InP, P-site Ge, charge 0, spin 1/2, about C1 symmetry, nucleus: In with 3 P at 2.56 to 2.57 Å and 1 Ge at 2.57 Å, 2.57 Å from the atom with the most spin / HSE06 (remark: sensitive to the k-mesh; the isotropic part lacks core polarization) / isotropic ¹¹⁵In hyperfine coupling a -99.7 MHz / axial ¹¹⁵In hyperfine coupling b (A∥ = a + 2b) -1.40 MHz
the reaction CH2CHO* → CH2CO* + H* on Pt(111) / RPBE//rev-vdW-DF2 (remark: not checked against measurements) / reaction energy (each species adsorbed separately) -0.67 eV
zircon-type HfSiO₄, Si-site P complexed with Si-site B, in its lowest form at each charge / DD-r2SCAN (remark: the pair may not be bound; not checked against measurements) / transition level above valence band (0/-2) 6.95 eV / pressure coefficient of the transition level's height above the valence band (0/-2) 24 meV/GPa / pressure coefficient of the transition level's depth below the conduction band (0/-2) 1 meV/GPa
the aqueous cleavage of the Si-O bond of Si(OSiH3)F2-OSiH3 (a cluster model of SiO2) by H3PO4 with H3O⁺, 3 further explicit waters, etchant at 1 mol/L, its parts already together, associative path / ωB97M-V/SMD//B3LYP-D4 (remark: this method missed its lab check; the change with temperature is unreliable) / Gibbs energy barrier at 80 °C (largest rise from the reactants or any minimum reached first) 81.9 kJ/mol / log10 of the Eyring rate per bond in s⁻¹ (80 °C, 1 mol/L of preassociated etchant) 0.7 / Gibbs energy barrier at 160 °C (largest rise from the reactants or any minimum reached first) 99.2 kJ/mol / log10 of the Eyring rate per bond in s⁻¹ (160 °C, 1 mol/L of preassociated etchant) 1.0
P in place of Al at the coincident-lattice interface between the Al-terminated (001) face of θ-CuAl₂ and the N-terminated (0001) face of WC-type TaN, one solute atom per 1.08 nm², matched at 3:15 surface cells, rotated by 15°, TaN strained by 0.1% and -3.7% / r²SCAN (remark: not checked against measurements; an idealized interface, with no sites tried inside the TaN; may depend strongly on the coverage; the conductor would break within itself first; the fracture surfaces are metastable) / free-surface segregation energy from a substitutional site in bulk CuAl2 (negative if bound) (solute on the CuAl2 fracture surface) -1.74 eV
GaAs, Fe at an interstitial site, charge +1, spin 3/2, about C3v symmetry, nucleus: Ga with 4 As at 2.39 to 2.50 Å and 1 Fe at 2.62 Å, 2.62 Å from the atom with the most spin / r2SCAN on HSE06 geometries (remark: the isotropic part lacks core polarization; in a test radical the isotropic part was over 25% off the all-electron value) / isotropic ⁶⁹Ga hyperfine coupling a -18.2 MHz / axial ⁶⁹Ga hyperfine coupling b (A∥ = a + 2b) -0.50 MHz
P42/nmc tetragonal HfO₂, K on 6.25% of cation sites, compensating O vacancies on 4.69% of O sites, stress-free, one quasi-random Hf30K2O61 cell / HSE06 (remark: not checked against measurements; the tetragonal cell is distorted, and is tetragonal only on average) / computed band gap (counting any defect levels) 6.0 eV
the reaction CpH* → (Cp)* + H* on Si/Ti-terminated Ti5Si3(0001) / r2SCAN+rVV10//rev-vdW-DF2 (remark: not checked against measurements; run without spin, with rev-vdW-DF2's change with spin added; the program warned about an electronic state) / reaction energy (each species adsorbed separately) -1.42 eV
4H-SiC, C-site F complexed with Si-site Be, 4H polytype, charge 0, spin 1/2, on the hexagonal site of Si and the quasi-cubic site of C, about C1 symmetry, nucleus: F with 2 Si at 1.85 Å, part of the defect, 2.58 Å from the atom with the most spin / PBEsol on HSE06 geometries (remark: this charge is never the stable one) / net spin on the atom (in its Voronoi cell) 0.105 electrons
OH-terminated α-cristobalite SiO₂(101) with 4.9 OH nm⁻² as single silanols, reaction O-H* + BCl3 + MeNH2 → O-BCl2* + MeNH2·HCl (first ligand exchange), 1.63 nm² cell / HSE06-D3(BJ)//r2SCAN+rVV10 with a ωB97M-V cluster correction (remark: r2SCAN+rVV10 missed its lab check on barriers; a barrierless path may exist; a higher saddle may lie on the way; the saddle covers only a later part of the step) / activation barrier (from the start of the path) 0.23 eV / transition-state energy (relative to the separated reactants) -2.48 eV / overall barrier (largest rise from any state to a later one, desorption included) 1.57 eV
reaction Rh(MeCp)(chd)* + O* → Rh(cyclo[C(CH2)CHCHCHCH])(chd)* + OH* on Rh(100), chd: 1,3-cyclohexadiene / rev-vdW-DF2 / C-H distance in the transition state (breaking bond) 1.40 Å / H-O distance in the transition state (forming bond) 1.42 Å / magnitude of the transition state's imaginary frequency (rigid slab) 1365 cm-1 / net Bader charge on the adsorbate in the transition state -0.52 e / zero-point correction to the forward barrier -0.11 eV
reaction HfCp2Cl2* → Hf(cyclo[CCHCHCHCH])CpCl2* + H* on Hf/N-terminated HfN(100) / harmonic transition-state theory on r2SCAN+rVV10//rev-vdW-DF2 (remark: the same calculation in rev-vdW-DF2 missed its lab check on barriers; the barrier may be too low, as DFT didn't follow the whole path) / log10 of the forward rate constant in s⁻¹ (200 °C) 10.3 / log10 of the forward rate constant in s⁻¹ (300 °C) 10.6 / log10 of the forward rate constant in s⁻¹ (400 °C) 10.8 / log10 of the backward rate constant in s⁻¹ (300 °C, per site at unit coverages) -8.1 / log10 of the reaction probability per collision from the gas (300 °C) 0.0
TS1 (aqueous Si–Ge cleavage by NH₂O⁻, SiH₃-GeH₃ cluster model of SiGe), 3 further explicit waters, etchant at 1 mol/L, associative path; at this point: Si-O forms / ωB97M-V/SMD//B3LYP-D4 / Si-Ge Wiberg bond order (bond to the leaving group) 1 / intrinsic atomic orbital charge on the central Si 0.43 e / intrinsic atomic orbital charge on the leaving Ge 0.21 e
Ga-Zn-O in the amorphous phase (Ga:Zn at. ratio 2:1), O atom (bonded to 2 Ga and 2 Zn; 3.61 Å from the defect) at interstitial H (charge -1; as a hydroxyl; nearest metals Zn at 2.3 Å, Ga at 2.4 Å, Ga at 2.5 Å, Zn at 2.6 Å and Ga at 3.3 Å) / LAK on r2SCAN geometries (remark: such values missed their lab check; a learned potential made the glass; it may ionize in a larger cell; metals trap two of the electrons) / quadrupole coupling C_Q of ¹⁷O 3.86 MHz
oxygen vacancy in amorphous In–Sb–O (In:Sb = 5:1) / HSE06 (remark: a learned potential made the glass; not checked against measurements; the RPA puts such levels lower in energy; some of its traps are shallow in r2SCAN, and may ionise in a larger cell; leaves out sites that trap nothing; at some sites another trap is over 1 eV lower) / standard deviation over sites of the transition level (+2/0) 0.35 eV / standard deviation over sites of the transition level (+2/0, after any downhill hop at each charge) 0.35 eV / standard deviation over sites of the transition level (+2/0, with both charges kept at one site) 0.23 eV
CdTe (space group F-43m) doped with 9.0×10²⁰ cm⁻³ P occupying 6.25% of the Te sublattice, periodic array of neutral dopants, at the undoped r2SCAN+rVV10 lattice, no spin-orbit coupling / LAK on r2SCAN geometries (remark: the same calculation in HSE06 missed its lab check) / computed change in the band gap (undoped host with as many holes in jellium) 0.014 eV / rise of the absorption edge (undoped host with as many holes in jellium) 0.385 eV / optical effective mass (undoped host with as many holes in jellium) 0.649 m_e / unscreened plasma energy (undoped host with as many holes in jellium) 1.39 eV
β-Si₃N₄(0001) with respective NH₂ and NH surface densities of 6.0 and 6.0 nm⁻², reaction N-H* + N-Sn(NMe2)3* → (N)2Sn(NMe2)2* + HNMe2 (later ligand exchange; following N-H* + Sn(NMe2)4 → N-Sn(NMe2)3* + HNMe2; the grafted Sn is bonded to one NH of the surface), 1.50 nm² cell / transition-state theory on HSE06-D3(BJ)//r2SCAN+rVV10 with a CCSD(T) cluster correction (remark: r2SCAN+rVV10 missed its lab check on barriers; may be largely strain) / log10 of the rate constant of crossing the barrier in s⁻¹ (100 °C) -5.5 / log10 of the rate constant of crossing the barrier in s⁻¹ (200 °C) -1.7 / log10 of the rate constant of crossing the barrier in s⁻¹ (300 °C) 0.8 / log10 of the rate constant of crossing the barrier in s⁻¹ (400 °C) 2.5
amorphous In-Zn oxide (In:Zn = 1:5), H atom (neighbours Zn at 1.60 Å (which has 2 O), Zn at 1.79 Å (4 O), Zn at 2.22 Å (3 O); nearest O at 2.30 and 2.31 Å) at an O vacancy with one H 2.3 Å away (charge -1; as H on metal; the missing O was bonded to 1 In and 4 Zn; the metals nearest to the vacant site are Zn at 1.5 Å, Zn at 1.7 Å, Zn at 2.0 Å, Zn at 2.4 Å and In at 2.4 Å) / HSE06 on r2SCAN geometries (remark: such values missed their lab check, which had only other elements; a learned potential made the glass; it may ionize in a larger cell; metals trap two of the electrons, and in HSE06 such forms are almost never as stable as charge +1) / quadrupole coupling C_Q of ²H 0.054 MHz / field-gradient asymmetry η 0.46
the aqueous cleavage of the B-O bond of BF2-OSi(OH)3 (a cluster model of borosilicate glass) by OH⁻ with N(CH3)4⁺, 3 further explicit waters, etchant at 1 mol/L, its parts already together, associative path / r2SCAN-D4/SMD//B3LYP-D4 (remark: this method missed its lab check; no saddle was found, so a constrained structure stands in for it; in ωB97M-V/SMD it lies below a neighboring minimum, so is no barrier from that side) / Gibbs energy of the first transition state relative to the separated reactants (B-O forms and 2 H transfers, 25 °C) -31.1 kJ/mol
model 2 of the amorphous SiO₂/amorphous InGaZnO₄ heterostructure, Si atom (bonded to 4 O at 1.59 to 1.68 Å; 2.8 Å from the defect's centre; 3.6 Å into the amorphous SiO2 from the interface) at an O vacancy (charge +2; 2.9 Å into the amorphous SiO2 from the interface) in a stack / PBEsol ΔSCF on HSE06 geometries (remark: atoms' shifts narrowly missed their lab check; one small model of the interface; includes a wider rearrangement of the stack; atoms move off their sites; the frozen core made Si's shifts 12% too large in test molecules) / core-level Si 2p binding-energy shift (relative to the mean line inside the amorphous SiO2 without the defect) 0.89 eV / initial-state part of the Si 2p shift (relative to the mean line inside the amorphous SiO2 without the defect) 1.09 eV / final-state (screening) part of the Si 2p shift (relative to the mean line inside the amorphous SiO2 without the defect) -0.20 eV
MgF2 (P42/mnm), rutile-type structure / r²SCAN / lattice constant a 4.610 Å / lattice constant c 3.035 Å; vs expt.: a = 4.64, c = 3.06 Å (rutile)
interstitial H near the interface of pseudomorphic Al0.5Ga0.5N on GaN(0001), 2.7 Å into the GaN from interface 1, the Ga face, (0001), of GaN against Al0.5Ga0.5N, bonded to 1 N at charge +1, bonded to 3 Ga at charge -1 / HISS (remark: one site in one model; its depth differs with its charge; the same calculation in HSE06 missed its lab check) / transition level above valence band of GaN (+1/-1) 3.39 eV
H₂O + Zr(OH)₃(OSiF₃) reaction yielding SiF₃(OH) + Zr(OH)₄ in water, undissociated molecules at 1 mol/L in pure water, no explicit solvent / r2SCAN-D4/SMD//B3LYP-D4 (remark: checked against only a few measurements) / Gibbs energy of reaction at 25 °C 23.3 kJ/mol
Si–N bond cleavage in Si(NH₂)(OH)₂-N(SiH₃)₂ (a silicon nitride cluster model) by OH⁻ with N(CH₃)₄⁺ in aqueous solution, 3 further explicit waters, etchant at 1 mol/L, its parts already together, associative path / LC-ωPBE-D3(BJ)/SMD//B3LYP-D4 (remark: this method missed its lab check; ωB97M-V's Si-N barriers are far below those from measured etch rates) / Gibbs energy barrier at 25 °C (largest rise from the reactants or any minimum reached first) 62.7 kJ/mol / log10 of the Eyring rate per bond in s⁻¹ (25 °C, 1 mol/L of preassociated etchant) 1.8